Simulation summary

formula; space group; case; functional; remark; result
Au4ZnGe(0 1 0); Fddd; 8.9 Å film; r2SCAN; -; work function Φ 4.94 eV
Au7AgSn2Sb2; C2/m; neutral vacancy on the Sb sublattice, 24-atom cell; r2SCAN; -; density of electronic states g(E) within roughly 0.4 eV on either side of the Fermi level 0.356 states/eV per atom
Pd3Bi; Pmma; Si-for-Bi substitution (site 2 of 2), 1 in 8; HSE06; -; density of electronic states g(E) within roughly 0.4 eV on either side of the Fermi level 0.397 states/eV per atom
half-Heusler YbPtBi; -; Al-for-Pt substitution, 1 in 16; r2SCAN; doubtful; substitutional energy 1.48 eV
Pd3Au2Al; Cmmm; -; OFR2; -; density of electronic states g(E) within roughly 0.4 eV on either side of the Fermi level 0.300 states/eV per atom
Li2ScMnS4; P2/m; -; HSE06; -; "density of electronic states g(E) within roughly 0.4 eV on either side of the Fermi level 0.115 states/eV per atom; spin polarisation near the Fermi level 99.70 %; maximum local spin moment 4.075 μ_B"
Cu4Cd2SnSiS2Se6; Cm; -; PBEsol; -; volume 22.2 A^3/atom
NbMnIrAl; F-43m; (110) surface, 8.6 Å film; HSE06; doubtful: it includes the strain energy of another functional's geometry; E_surf 1.68 J m⁻²
Fe4Co3Ni9; R-3m; -; HSE06; -; "density of electronic states g(E) within roughly 0.4 eV on either side of the Fermi level 0.262 states/eV per atom; spin polarisation near the Fermi level -9.50 %; maximum local spin moment 3.426 μ_B"
Ge3Si5; I-42m; -; DSH; -; "calculated maximum gap around the Fermi energy 1.047 eV; calculated energy of the lowest unoccupied state relative to the highest occupied state 1.047 eV"
In6AsSb5; Amm2; neutral vacancy on the Sb sublattice (next to 6 In and 2 Sb), 24-atom cell, from the pure elements; r2SCAN; doubtful: it relaxed to a cell whose proportions differ from the given one's by over 8%; formation energy E_f 0.62 eV
ScZrP2; R-3m; -; r2SCAN; -; density of electronic states g(E) within roughly 0.4 eV on either side of the Fermi level 0.340 states/eV per atom